Task: estimate the GGA-PBEsol result for a (11-20) slab of RuIrPd (space group P3m1) (d_slab = 8.1 Å).
Answer: work function 4.81 eV

Task: estimate the r2SCAN meta-GGA result for a (0 0 1) slab of CoNiSi2 (space group P21) (d_slab = 8.8 Å).
Answer: work function 4.76 eV

Q: What does HSE06 hybrid DFT give for a (0 1 0) slab of NiGeP3 (space group Cc) (d_slab = 15.8 Å)?
A: The work function is 4.58 eV.

Q: What does HISS give for a (0 0 1) slab of Y3Pt2Ni (space group P21/m) (d_slab = 10.5 Å)?
A: The work function is 2.51 eV.

Q: What does GGA-PBEsol give for a (0 0 1) slab of IrInO4 (space group P2/c) (d_slab = 7.9 Å)?
A: The work function is 5.80 eV.

Q: What does rev-vdW-DF2 give for the (100) surface of Zr2Rh2Au (space group P4/mbm) (7.3 Å film) (remark: doubtful: the cells may differ in a second way, such as a distortion that only some of them made, so their differences needn't come from the stated change)?
A: The work function is 4.15 eV.

Task: estimate the r2SCAN meta-GGA result for a (1 1 1) slab of NbW (space group Fd-3m) (d_slab = 11.1 Å).
Answer: work function 3.52 eV

Task: estimate the HSE06 hybrid DFT result for a (11-20) slab of Hf4AuC2P (space group P-6m2) (d_slab = 8.3 Å).
Answer: work function 3.76 eV

Task: estimate the HSEsol result for a (1 0 0) slab of Pd3Ag4 (space group Immm) (d_slab = 5.6 Å).
Answer: work function 4.72 eV

Q: What does MGGAC give for a (0 1 0) slab of VWMo2Si8 (space group Cmm2) (d_slab = 11.7 Å)?
A: The work function is 4.73 eV.

Q: What does r2SCAN meta-GGA give for a (0 0 1) slab of Ta3Al2C (space group P4132) (d_slab = 5.3 Å)?
A: The work function is 3.91 eV.

Task: estimate the r2SCAN+D3(BJ) result for a two-dimensional structure of ZrTiSe2Te2 (space group P2/m) (3-layer stack).
Answer: work function 5.16 eV

Task: estimate the r2SCAN meta-GGA result for the (100) surface of Mn3Ga2Al2 (space group C2/m) (4.0 Å film).
Answer: work function 4.36 eV

Task: estimate the GGA-PBEsol result for the (111) surface of Y6Al2C (space group Fm-3m) (5.5 Å film).
Answer: work function 3.63 eV

Q: What does GGA-PBEsol give for a (100)-oriented film of Ti2C (roughly 10 Å in thickness, outermost Ti sites occupied by Ta)?
A: The work function is 3.57 eV.

Task: estimate the GGA-PBEsol result for the (11-20) surface of Mn4AuC2As (space group P-6m2) (4.4 Å film).
Answer: work function 4.69 eV

Q: What does r2SCAN meta-GGA give for the (11-20) surface of W2MoCrN4 (space group P-6m2) (7.0 Å film)?
A: The work function is 4.45 eV.

Q: What does r2SCAN+SOC give for a (0 0 1) slab of Pd3CuZn (space group Cmcm) (d_slab = 8.1 Å)?
A: The work function is 4.85 eV.

Task: estimate the r2SCAN meta-GGA result for the (110) surface of MgScHfFe (space group P4mm) (8.6 Å film).
Answer: work function 3.80 eV

Task: estimate the TM result for a (0 0 1) slab of AgAl8 (space group I4/mmm) (d_slab = 8.0 Å).
Answer: work function 4.44 eV

Task: estimate the GGA-PBEsol result for a (0 1 0) slab of La3In2Ga2 (space group C2/m) (d_slab = 10.4 Å).
Answer: work function 3.14 eV

Task: estimate the SG4 result for a (0 1 0) slab of Sr2NiGe2 (space group C2/m) (d_slab = 4.3 Å).
Answer: work function 2.39 eV

Q: What does GGA-PBEsol give for a (1 1 0) slab of Ca2Ag (space group Pnma) (d_slab = 3.5 Å)?
A: The work function is 2.76 eV.

Q: What does mBEEF give for a (1 0 0) slab of WMoCr (space group P4/nmm) (d_slab = 6.1 Å)?
A: The work function is 3.86 eV.